Simulation summary

V5GaGe2 [C2/c], neutral Ge-on-Ga antisite, 32-atom cell, from the pure elements
functional: PBEsol
formation enthalpy: -0.43 eV